Calculated properties

- anatase TiO$_{2}$, ε$_{biax}$ = +1.6% in the (001) plane, all other strains zero: PBEsol total energy per atom referenced to zero strain 8.233 meV atom⁻¹, average in-plane stress (tensile positive) 7.421 GPa
- rhombohedral Cd$_{2}$Mg$_{3}$S$_{2}$Te$_{3}$ (#160), +2% equibiaxial strain in (0001): PBEsol total energy per atom referenced to zero strain 5.269 meV atom⁻¹, average in-plane stress (tensile positive) 1.411 GPa
- monoclinic Ti$_{2}$NbV$_{2}$Fe (#12), -3% equibiaxial strain in (100): r2SCAN+rVV10 total energy per atom referenced to zero strain 24.01 meV atom⁻¹, average in-plane stress (tensile positive) -8.757 GPa
- monoclinic LaAuSO$_{2}$ (#4), -2.4% equibiaxial strain in (001): PBEsol total energy per atom referenced to zero strain 6.473 meV atom⁻¹, average in-plane stress (tensile positive) -2.224 GPa